LiNbO3-type ZnTiO3 (space group R3c) by r2SCAN -> net magnetic moment 0.00 μB per atom
Nd8As7AtO32 (space group P1) by r2SCAN (remark: 4f moments left out) -> net magnetic moment 0.00 μB per atom
NbIr3Ga2 (space group C2/m) by PBEsol -> net magnetic moment 0.00 μB per atom
Ba2ZrNbO6 (space group R3) by r2SCAN -> net magnetic moment 0.00 μB per atom
CdBe3Se4 (space group P21) by r2SCAN+rVV10 -> net magnetic moment 0.00 μB per atom
CuMg23Cd7InO32 (space group P1) by r2SCANh -> net magnetic moment 0.00 μB per atom
FeNiAl2 (space group P4/mmm) by r2SCAN -> net magnetic moment 0.00 μB per atom
NbIr4Zn3 (space group C2/m) by PBEsol -> net magnetic moment 0.00 μB per atom